4H-silicon carbide (P6₃mc, #186), complex of vanadium on the Si site and a Si-on-C antisite, 4H polytype, charge 0, spin 1/2, on the quasi-cubic site of C and the quasi-cubic site of Si, about C1 symmetry, nucleus: Si with 4 C at 1.86 to 1.94 Å, 2.67 Å from the atom with the most spin; PBEsol on HSE06 geometries; ∫(ρ↑ − ρ↓) dV over the atom's Voronoi cell 0.019 electrons